Computed values

[r²SCAN] divanadium nitride [No. 162], C at a vacancy trap on the N sublattice, energetically most favorable N site, C adjacent to 6 V: Bader charge on C = -1.85 e, volume of the C atom's Bader basin = 10.5 Å^3
[r2SCAN on r2SCAN+rVV10 geometries] low-cristobalite SiO2 (101) facet terminated by single silanols at 4.9/nm², C atom (in a molecule with no bond to the surface; bonded to O and Co; one of 6 alike) of intact adsorbed dicobalt hexacarbonyl tert-butylacetylene, at a coverage of 0.61/nm²: Bader charge on C in the ground state = 1.02 e, highest minus lowest initial-state C 1s core-level shift (CLS) among like atoms = 0.34 eV
[r2SCAN on r2SCAN+rVV10 geometries] bare AlN(10-10), C atom (in C6H16NSi; bonded to H, 2 C and N; one of 2 alike) of reacted SiH3(NiPr2) (split into C6H16NSi (on Al and N) and H (on Al)), coverage 1.08 per nm² (remark: other products may be lower): Bader charge on C in the ground state = 0.29 e, Bader charge of C with the core hole (hole charge included) = -0.75 e, Bader electrons gained by the adsorbate upon core-hole creation (overestimates the charge transfer) = 0.16, highest minus lowest initial-state C 1s core-level shift (CLS) among like atoms = 0.07 eV
[r2SCAN on r2SCAN+rVV10 geometries] clean (111) surface of platinum, C atom (in C6H5CoO; bonded to O and Co, and to Pt of the surface) of the adsorbed product of the step CoCp(CO)2 → Co(C5H5)(CO)* + CO*, at a coverage of 0.94/nm² (remark: not fully relaxed in its magnetic state; the product may have lower forms): Bader charge on C in the ground state = 0.90 e, Bader charge of C with the core hole (hole charge included) = 0.23 e, Bader electrons gained by the adsorbate upon core-hole creation (overestimates the charge transfer) = 1.04
[r2SCAN on r2SCAN+rVV10 geometries] bare α-Al2O3(0001), C atom (bonded to H and C, and to O of the surface) of intact adsorbed C2H2, coverage 0.73 per nm²: Bader charge on C in the ground state = 0.00 e, Bader charge of C with the core hole (hole charge included) = -0.71 e, Bader electrons gained by the adsorbate upon core-hole creation (overestimates the charge transfer) = 0.60
[r²SCAN] 4H-silicon carbide [No. 186], aluminum–carbon complex (Al_Si–C_i), 4H polytype, charge -1, on the Si site with 4 C at 1.88 to 1.89 Å and the C site with 4 Si at 1.88 to 1.90 Å, atom: C with 1 C at 1.34 Å, 2 Si at 1.78 to 1.87 Å and 1 Al at 2.12 Å, part of the defect: ground-state Bader charge of C = -1.42 e
[r2SCAN on r2SCAN+rVV10 geometries] pristine GaN(10-10), C atom (bonded to H and 2 C, and to Ga of the surface; one of 2 alike) of intact adsorbed MgCp2, at a coverage of 1.01/nm² (remark: partly dissociated, with a bond stretched by over 18%): Bader charge on C in the ground state = -0.41 e, Bader charge of C with the core hole (hole charge included) = -1.33 e, Bader electrons gained by the adsorbate upon core-hole creation (overestimates the charge transfer) = 0.29, highest minus lowest initial-state C 1s core-level shift (CLS) among like atoms = 0.06 eV
[r2SCAN on r2SCAN+rVV10 geometries] clean β-Si3N4(0001) slab, C atom (in C12H9Co2O6; bonded to O and Co; C-O 1.14 Å, C-Co 1.77 Å; one of 3 alike) of reacted dicobalt hexacarbonyl tert-butylacetylene (split into C12H9Co2O6 (on N and Si) and H (on N)), at a coverage of 0.67/nm² (remark: the surface is metastable, as it has a lower form; other products may be lower): Bader charge on C in the ground state = 1.00 e, highest minus lowest initial-state C 1s core-level shift (CLS) among like atoms = 0.26 eV
[r2SCAN on r2SCAN+rVV10 geometries] hydroxylated (001) surface of monoclinic HfO2 with 7.6 bridging OH groups per nm², C atom (bonded to H and 2 C; one of 5 alike) of intact adsorbed aniline, at a coverage of 0.95/nm²: Bader charge on C in the ground state = 0.02 e, Bader charge of C with the core hole (hole charge included) = -1.25 e, Bader electrons gained by the adsorbate upon core-hole creation (overestimates the charge transfer) = 0.10, highest minus lowest initial-state C 1s core-level shift (CLS) among like atoms = 0.18 eV
[r2SCAN on r2SCAN+rVV10 geometries] clean β-Ga2O3(010) slab, C atom (in CH3; bonded to 3 H, and to Ga of the surface) of reacted AlMe2Cl (split into CH3AlCl (on Ga and O) and CH3 (on Ga)), at a coverage of 0.73/nm² (remark: the surface is metastable, as it has a lower form; other products may be lower): Bader charge on C in the ground state = -0.43 e, Bader charge of C with the core hole (hole charge included) = -1.25 e, Bader electrons gained by the adsorbate upon core-hole creation (overestimates the charge transfer) = 0.40
[r2SCAN on r2SCAN+rVV10 geometries] hydroxylated (-111) surface of monoclinic ZrO2 with 4.5 bridging OH groups per nm², C atom (bonded to 3 H and C; one of 3 alike) of intact adsorbed NEt3, at a coverage of 0.75/nm²: Bader charge on C in the ground state = -0.01 e, Bader charge of C with the core hole (hole charge included) = -1.09 e, Bader electrons gained by the adsorbate upon core-hole creation (overestimates the charge transfer) = 0.09, highest minus lowest initial-state C 1s core-level shift (CLS) among like atoms = 0.34 eV
[r2SCAN on r2SCAN+rVV10 geometries] clean (110) surface of molybdenum, C atom (bonded to H and 2 C, and to Mo of the surface; C-C 1.48 to 1.50 Å, C-surface Mo 2.15 Å) of intact adsorbed Mo(C6H6)2, at a coverage of 0.89/nm² (remark: partly dissociated, with a bond stretched by over 18%): Bader charge on C in the ground state = -0.20 e, Bader charge of C with the core hole (hole charge included) = -1.16 e, Bader electrons gained by the adsorbate upon core-hole creation (overestimates the charge transfer) = 0.89
[r2SCAN on r2SCAN+rVV10 geometries] clean (001)-oriented C54 TiSi2 surface, C atom (in C6MoO5; bonded to Mo, and to 2 Si and 2 Ti of the surface) of reacted Mo(CO)6 (split into C6MoO5 (on Si and Ti) and O (on Si and Ti)), at a coverage of 0.64/nm² (remark: the thin slab distorts; the surface is metastable, as it has a lower form; other products may be lower): Bader charge on C in the ground state = -2.18 e, Bader charge of C with the core hole (hole charge included) = -2.07 e, Bader electrons gained by the adsorbate upon core-hole creation (overestimates the charge transfer) = 0.74
[r2SCAN on r2SCAN+rVV10 geometries] clean (111) surface of aluminum, C atom (bonded to H, 2 C and Co; one of 2 alike) of intact adsorbed CoCp(CO)2, at a coverage of 0.91/nm² (remark: partly dissociated, with a bond stretched by over 18%): Bader charge on C in the ground state = -0.19 e, Bader charge of C with the core hole (hole charge included) = -1.21 e, Bader electrons gained by the adsorbate upon core-hole creation (overestimates the charge transfer) = 0.72
[r²SCAN] ordered Hf0.5Zr0.5O2 [No. 7], carbon–tungsten complex (C_O–W_Hf), polar orthorhombic phase, Hf and Zr in alternate (001) planes, charge 0, on the O site with 2 Hf at 2.04 to 2.13 Å and 1 Zr at 2.17 Å, atom: C with 1 W at 1.78 Å, 1 Hf at 2.28 Å and 1 Zr at 2.31 Å, part of the defect: ground-state Bader charge of C = -1.25 e
[r2SCAN on r2SCAN+rVV10 geometries] Ir(111), with a quarter layer of O in fcc hollows (2×2), C atom (bonded to H, 2 C and Ir; C-C 1.45 to 1.53 Å, C-Ir 2.17 Å) of intact adsorbed (1,3-cyclohexadiene)(methylcyclopentadienyl)iridium, coverage 0.98 per nm² (remark: partly dissociated, with a bond stretched by over 18%; a bond of the surface opens): Bader charge on C in the ground state = -0.10 e, Bader charge of C with the core hole (hole charge included) = -1.07 e, Bader electrons gained by the adsorbate upon core-hole creation (overestimates the charge transfer) = 0.87
[r2SCAN on r2SCAN+rVV10 geometries] clean (111) surface of copper, C atom (bonded to 3 H and C) of intact adsorbed HNEtMe, at a coverage of 1.14/nm²: Bader charge on C in the ground state = -0.01 e
[r²SCAN] additional C atom in a-TaN, one supercell, lowest-energy site, neighbors Ta 2.09, Ta 2.16, Ta 2.20, Ta 2.22, Ta 2.31, Ta 2.40 Å (remark: a most stable site has a host atom moved to another place, and a lower one may have been missed; a learned potential made the glass): C Bader charge = -1.90 e, approximate partial atomic volume of carbon = 5.0 Å^3, largest displacement of any host atom (here N) = 2.95 Å
[r²SCAN] molybdenum disilicide [No. 139], cleavage along a (001) plane doped with C at Si sites, C11b structure, 2.44 C per nm² or 1 per 4 primitive cells of the plane, charge-neutral cell, cleaved between atomic planes 1.33 Å apart, Si-terminated on both sides, C at the relaxed surface after cleavage: Bader charge on C = -1.60 e, minimum C-Si distance = 1.894 Å, height of carbon relative to the outermost substrate atom = -0.84 Å
[r2SCAN on r2SCAN+rVV10 geometries] bare (101) surface of anatase TiO2, C atom (bonded to 3 H and C) of intact adsorbed BuSH, at a coverage of 0.86/nm²: Bader charge on C in the ground state = 0.15 e, Bader charge of C with the core hole (hole charge included) = -1.08 e, Bader electrons gained by the adsorbate upon core-hole creation (overestimates the charge transfer) = 0.08